First-principles data

Within transition-state theory on ωB97M-V//r2SCAN+rVV10, HfCl4 adsorbed on a full inhibitor layer of 2,2,6,6-tetramethyl-3,5-heptanedione (enol) (bound by Hthd + OH* → C11H19O2* + H2O; 1.7 per nm²) on amorphous HfO2 film surface with an areal OH density of 6.7/nm² (1.19 nm² cell) (remark: not checked against measurements; one patch of a glass that a learned potential made; with estimated vibrations) is found to have a log10(k_des/s⁻¹) for molecular desorption at 150 °C of 11.3, a log10(k_des/s⁻¹) for molecular desorption at 250 °C of 12.3 and a log10(k_des/s⁻¹) for molecular desorption at 350 °C of 13.0.
Within DFT (r2SCAN), the Cu_Al-H_i pair in Al in Fm-3m (108-site supercell, 3.27 Å apart, sharing 2 host neighbours, H beside 4 Al) (remark: not checked against measurements) is found to have an E_b (positive if bound) of 0.016 eV.